Calculated properties

With r2SCAN, we obtain for In2AlN3 (Cmc21) an electronic contribution to the dielectric constant from r2SCAN of 6.03.